optB88-vdW//r2SCAN+rVV10 gives the reaction Hf(NMe2)4 → Hf(NMe2)3* + NMe2* (Hf(NMe2)4 = tetrakis(dimethylamido)hafnium) at a full inhibitor layer of N,N-dimethylaniline (bound by PhNMe2 → C8H10N* + ½ H2; 1.9 per nm²) on pristine Ru(0001) (simulation cell cross-section 1.57 nm²) (remark: not checked against measurements; the inhibitors move aside, over an unknown barrier) a ΔE, separated reactants → adsorbed products of 0.36 eV.
rev-vdW-DF2 predicts that NH₃* → NH₂* + H* on Cp-precovered Mo(110) (2.3 Cp/nm²) (cell cross-section 1.75 nm^2) (remark: not checked against measurements) has an energy change of the surface reaction, each species adsorbed on its own of -0.96 eV.
optB88-vdW//rev-vdW-DF2 gives *HfCl₄ → *HfCl₃ + *Cl on the Hf/N-terminated HfN(100) facet (remark: this method puts whole depositions too far uphill; the program warned about an electronic state) an energy change of the surface reaction, each species adsorbed on its own of 0.76 eV.
ωB97M-V//r2SCAN+rVV10 predicts that the reaction O-H* + HfCp2Me2 → O-Hf(C5H5)Me2* + CpH (HfCp2Me2 = bis(cyclopentadienyl)dimethylhafnium) at a full inhibitor layer of butanethiol (bound by BuSH + OH* → C4H9S* + H2O; 3.3 per nm²) on a-HfO₂ with an OH site density of 6.7 sites/nm² (simulation cell cross-section 1.19 nm²) (remark: not checked against measurements; a surface atom is drawn up, over an unknown barrier; one patch of a glass that a learned potential made; the separated products may be too high) has a ΔEr for non-interacting reactants going to non-interacting products of 1.03 eV.
r2SCAN on r2SCAN+rVV10 geometries predicts that the reaction B-C + HF → B-F + H-C of one molecule with one B-C bond in SiBCN glass (H atomic fraction 8%, model stoichiometry Si₂₈B₂₄N₅₄C₈H₁₀) (one 1.55 Å B-C bond singled out for a low TS, attacked B center bearing 2 N and 1 C, outgoing C attached to 3 B and 1 Si with its other bonds 93°, 99° and 105° from the one that breaks) (remark: the same calculation in r2SCAN+rVV10 missed its lab check on reaction energies; the glass is a bond-switching model; this glass's gap and easiest reactions may be those of defects) has a reaction energy ΔE referenced to the isolated molecule and the bare glass, negative if favorable of -0.44 eV.
r2SCAN+rVV10//rev-vdW-DF2 predicts that the reaction cyclo[CH2CHCHCH2CHCHCHCH]* → cyclo[CH2CHCHCHCHCHCHCH]* + H* on Cu(111) (remark: not checked against measurements) has an energy change of the surface reaction, each species adsorbed on its own of -0.34 eV.
HSE06-D3(BJ)//r2SCAN+rVV10 gives the reaction O-[C4H12NSi]* + AlMe3 → O-AlMe2* + [C4H12NSi]Me (AlMe3 = trimethylaluminium) at a full inhibitor layer of bis(dimethylamino)dimethylsilane (bound by SiMe2(NMe2)2 + H* → SiC4H12N* + C2H7N; 2.1 per nm²) on amorphous SiO2 with 4.1 OH per nm² (1.45 nm² cell) (remark: not checked against measurements; one patch of a glass that a learned potential made; other bonds change too; the slab has a lower form) a ΔEr for non-interacting reactants going to non-interacting products of -0.94 eV.
RPBE//rev-vdW-DF2 predicts that the decomposition Al(C₂H₅)₃Cl* → Al(C₂H₅)₃* + Cl* over Al-terminated γ-TiAl(110) (remark: this method puts whole depositions too far uphill) has an energy change of the surface reaction, each species adsorbed on its own of 0.33 eV.
rev-vdW-DF2//r2SCAN+rVV10 predicts that the etch step (*Si)2(*SiH)GeH + F2(g) → (*Si)2GeHF + *SiHF (F2 breaking the Ge-Si dimer bond; Ge in place of the reacting Si atom) on silicon (100)-(2×1) with a single hydrogen on each dimer atom (1.18 nm^2 surface supercell) (remark: not checked against measurements) has a reaction energy relative to the separated reactants of -6.68 eV and a minimum ΔE_rxn over the sites sampled (separated reactants → product) of -6.84 eV.
rev-vdW-DF2 predicts that the dissociation of adsorbed SiHCH₃ into adsorbed CH₃ and SiH on the Si-terminated NbSi₂(10-12) surface (remark: not checked against measurements) has an energy change of the surface reaction, each species adsorbed on its own of -0.14 eV.
RPBE//rev-vdW-DF2 gives the elementary step CH₃C(CH₂)N* + * → CH₃C(CH)N* + H* on W(110) (remark: not checked against measurements) an energy change of the surface reaction, each species adsorbed on its own of -0.55 eV.
optB88-vdW//rev-vdW-DF2 gives splitting of chemisorbed SiClF₃ into adsorbed SiF₃ and a chlorine adatom on Si-terminated C54-type TiSi₂(111) (remark: not checked against measurements) an energy change of the surface reaction, each species adsorbed on its own of -0.42 eV.
r2SCAN+rVV10 predicts that the reaction Ge-O + H2 → Ge-H + H-O of one molecule with one Ge-O bond in vitreous GeO₂ (one site selected for a low-lying transition state and product, d(Ge–O) = 1.77 Å, ∠Ge–O–Ge = 114°, attacked Ge with 4 O neighbors, leaving O with 2 Ge) (remark: this method missed its lab check on reaction energies; a learned potential made the glass; reducing the cations instead may be far more favourable) has a reaction energy ΔE referenced to the isolated molecule and the bare glass, negative if favorable of -0.76 eV.
RPBE//rev-vdW-DF2 predicts that the reaction Al(C2H5)2(Cp)* → Al(C2H5)2* + (Cp)* on Al-terminated Al3Ti(110) (remark: this method puts whole depositions too far uphill) has an energy change of the surface reaction, each species adsorbed on its own of -0.66 eV.
PBE0-D3(BJ) on r2SCAN+rVV10 geometries gives the reaction Al-N + H2O → Al-OH + H-N of one molecule with one Al-N bond in amorphous AlN (at one 1.86 Å bond picked for a low product, with the attacked Al bonded to 4 N, and the leaving N to 4 Al at angles of 94°, 101° and 139° to the bond) (remark: the same calculation in r2SCAN+rVV10 missed its lab check on reaction energies; a learned potential made the glass; other bonds change too; the search is unsure in glasses with a metal; the molecule falls apart with no barrier; the attacked bond doesn't fully break) a reaction energy ΔE referenced to the isolated molecule and the bare glass, negative if favorable of -2.43 eV.
rev-vdW-DF2//r2SCAN+rVV10 gives the reaction [C2H5O]* + Hf(NMe2)4 → NMe2* + [C2H5O]Hf(NMe2)3 (Hf(NMe2)4 = tetrakis(dimethylamido)hafnium) at a full inhibitor layer of ethanol (bound by EtOH + OH* → C2H5O* + H2O; 5.6 per nm²), less one molecule per cell, on Cu₂O(100) model of the Cu native oxide, with 5.6 bridging OH sites per nm² (simulation cell cross-section 1.43 nm²) (remark: not checked against measurements; other bonds change too) a ΔEr for non-interacting reactants going to non-interacting products of 0.57 eV.